Calculated properties

crystal  space group  system  theory  remark  result  measured
TaNi6Ga  P4/mmm  -  MS0  doubtful: it includes the strain energy of another functional's geometry  E_form -0.3 eV/atom  -
InScN₂  P4/nmm  (001) in-plane biaxial strain of -0.75%  DFT-PBEsol  -  ΔE vs. the undeformed cell 1.607 meV/atom; average of the two in-plane principal stresses (tension taken as positive) -2.753 GPa  -
Pb₅S₂SeTe₂  C2/m  -  MACE-MPA-0 (machine-learned potential)  -  mean atomic volume 31 Å^3/atom  -
CdAs2  I4122  -  M06-HF  -  theoretical electronic band gap 5.4 eV  band gap 1.0 eV (approximate value, crystalline)
In₆N₃PAs₂  P31m  -  PET-MAD-S 1.6 (machine-learned potential)  without LO-TO splitting  highest optical phonon frequency at Γ 508 1/cm  -
IrCrSe  Cmcm  -  r²SCAN+D3(BJ)  without LO-TO splitting  highest optical phonon frequency at Γ 345 1/cm  -
InAlP2  P3m1  +3% biaxial strain in the (0001) plane, other dimensions held  PBEsol+D3(BJ)  -  theoretical electronic band gap 1.4 eV  Al0.5In0.5P (alloy, F-43m): smallest direct gap 2.61 eV (film, 6e+17 carriers per cm³, p-type cladding layer in laser structure, photoreflectance)
MnAgO₂  C2/m  (100) in-plane biaxial strain of +2%  DFT-r2SCAN  not the ground state  net magnetic moment μ 1.0 μB per atom  -
Au₂InSb  Pm  -  r²SCAN+SOC  -  E_form -0.1 eV/atom  -
AgCs₄I₃  Cmmm  -  DFT (LDA)  -  mean atomic volume 52 Å^3/atom  -
InNiF6  R-3  -1.5% uniaxial strain along [0001]  PET-OMat-S (machine-learned potential)  -  ΔE vs. the undeformed cell 0.376 meV/atom; uniaxial stress σ (positive in tension) -0.515 GPa  -
HgCd₂LaSi  I4mm  -  PET-OMat-S (machine-learned potential)  -  arithmetic mean of the Voigt and Reuss shear moduli 33.11 GPa; Young's modulus (Voigt–Reuss–Hill average) 85.06 GPa; second-order elastic constant C11 107.6 GPa; second-order elastic constant C12 44.98 GPa; second-order elastic constant C13 46.88 GPa; second-order elastic constant C33 99.12 GPa  -
AgTi4  I4/mmm  on the lattice of AgAl4  PET-OMat-S (machine-learned potential)  -  minimum optical phonon frequency ω_min at the Γ point (imaginary modes negative) 102.1 1/cm  -
Mn₂CaSb₂  P2₁/m  -  DFT-HSE06  -  theoretical electronic band gap 0.0 eV  -
Sn₃Hf₂S₄Se₆  P3m1  -  PET-OMat-S+D3(BJ) (machine-learned potential)  -  minimum optical phonon frequency ω_min at the Γ point (imaginary modes negative) 10.09 1/cm  -
beta-Ti₄Bi₂O₁₁  -  uniaxial [010] strain of -0.5%  DFT-PBEsol  -  theoretical electronic band gap 2.1 eV  unstrained Ti4Bi2O11 (monoclinic, C2/c): optical gap 3.24 eV (powder, UV-Vis diffuse reflectance)
AlRbSi  P-6m2  -  PET-MAD-S 1.6 (machine-learned potential)  without LO-TO splitting  highest optical phonon frequency at Γ 437 1/cm  -
Al₄PBiSb₂  P-4m2  -  DFT-PBEsol  -  theoretical minimum direct energy gap 0.439 eV  -
Sn₃Co₂Mn  Cmmm  -  PBEsol+DMFT  -  theoretical electronic band gap 0.0 eV  -
Ba₃SSe₂  P-3m1  -  PET-MAD-S 1.6 (machine-learned potential)  -  second-order elastic constant C44 31.11 GPa; Poisson's ratio from the Hill-averaged bulk and shear moduli 0.247; aggregate compressional wave velocity VP 3.979 km/s; vt (polycrystal) 2.306 km/s; Debye characteristic temperature from elastic data 232.2 K  -
TaTi₃O₇  C222₁  -  DFT-PBEsol  -  density 6.345 g cm⁻³; average distance from each atom to its closest neighbor 1.976 Å; lattice parameter a 7.392 Å; unit-cell parameter b 9.905 Å; lattice parameter c 6.241 Å; average distance from the Ti site to its first coordination shell 2.152 Å  -
HfPdCuGe2  I-4m2  -  DFT (LDA)  -  E_form -0.4 eV/atom  -
Mg3La  P63/mmc  -  DFT-r2SCAN  -  density 3.186 g cm⁻³; average distance from each atom to its closest neighbor 3.280 Å; lattice parameter a 6.964 Å; lattice parameter c 5.257 Å; mean distance d_avg of the 12 nearest atoms from the La site 3.427 Å  -
CoIrRuNb  Pmmm  pressure: 1.5 GPa  DFT-HSE06  -  mean atomic volume 13 Å^3/atom  -